DFT results

H-terminated Ge(110) (one H per surface Ge atom), etch step (*Ge)(*GeH)2Ge• + Cl2(g) → (*Ge)(*GeH)2GeCl + Cl(g) (the dangling bond taking Cl from Cl2), simulation cell of 1.36 nm²; HSE06-D3(BJ)//r2SCAN+rVV10 with a ωB97M-V cluster correction (remark: not checked against measurements; other bonds change too); desorption energy of the gas-phase product: 1.47 eV
wurtzite AlN, (S(N) + Zr(Al)) complex, charge +1, spin 1/2, about Cs symmetry, nucleus: N with 3 Al at 1.85 to 1.87 Å and 1 Zr at 2.13 Å, 2.13 Å from the atom with the most spin; r2SCAN on HSE06 geometries; ¹⁴N NQCC: -0.62 MHz; ∫(ρ↑ − ρ↓) dV over the atom's Voronoi cell: 0.056 electrons
(0001)-oriented β-Si3N4 with 6.0 NH2 and 6.0 NH surface species per nm², band of the wag of NH2 bonded to Si (one mode per cell) at the reacting site before the step N-H* + N-Hf(NH2)3* → (N)2Hf(NH2)2* + NH3 (earlier: HfCl4 binds at N-H and loses Cl as HCl, then NH3 replaces the grafted group's Cl with NH2, releasing HCl (three times)), in-plane cell area of 1.5 nm²; r2SCAN+rVV10 (remark: less sure, as it couples to atoms that were held); assigned motion's contribution to the vibrational band: 61 %
clean (110) surface of W, reaction WF4* → WF3* + F* (further dissociation; following WF6 → WF5* + F* and then WF5* → WF4* + F*; the grafted W is bonded to four W of the surface), A = 1.13 nm² per surface cell; r2SCAN+rVV10; TS bond length of the W–F bond that is cleaved: 2.45 Å; lower bound on the TS imaginary frequency: 220 cm-1